First-principles data

Rb2LiRhH6 [P-3m1, #164] by DFT-HSE06 → calculated max. energy gap near EF 4.702 eV, calculated HOMO-LUMO gap 4.702 eV
CaRu2Ga3(110) surface [Cmcm, #63], 12.1 Å thick layer by DFT (LDA) → electronic density of states near the Fermi level (within about 0.2 eV) 0.583 states/eV per atom
La2H5(110) surface [I4_1/amd, #141], 5.8 Å thick layer by PET-OMat-S (machine-learned potential) → surface energy γ 0.7 J m⁻²
NbTi2Si2C5 [P3m1] by WC → electronic density of states near the Fermi level (within about 0.4 eV) 0.315 states/eV per atom
InGa2Al2As5 [Cm, #8] by DFT-r2SCAN → calculated VBM–CBM gap 0.0 eV
Ti6ZnBi [Pm-3, #200], magnesium substituting for bismuth (MgBi), site fraction 1/4 by SG4 (remark: doubtful: it includes the strain energy of another functional's geometry) → substitution energy E_sub 1.6 eV
Ti3Ta3V2C4 [P3m1, #156], hafnium substituting for tantalum (Hf_Ta) (site 2 of 3), site fraction 1/12 by DFT-r2SCAN → a 3.088 Å, cell parameter along the c axis 18.90 Å, average bond length at the dopant site (6 nearest neighbors) 2.259 Å, relative variation of the volume per atom 0.668 %
Cu3Pd3In2SnSb [Pm, #6] by OFR2 (remark: doubtful: it includes the strain energy of another functional's geometry) → enthalpy of mixing ΔH_mix from the Pmm2 end members Cu6In2SnSb and Pd6In2SnSb -52.27 meV per atom